Calculated properties

## barium strontium bismuth oxide (BaSrBi2O6) in Cm
r2SCAN results
formation energy per atom: -2.0 eV atom⁻¹

## Nb7Ir in R-3m
HSE06 results
calculated VBM–CBM gap: 0.0 eV

## lithium silver fluoride (LiAg2F4) in Fd-3m
PBEsol results
formation energy per atom: -1.5 eV atom⁻¹

## intermetallic NbWCo9Cu in R3m
SevenNet-0 (machine-learned potential) results
remark: without LO-TO splitting
top zone-centre optical mode: 266 1/cm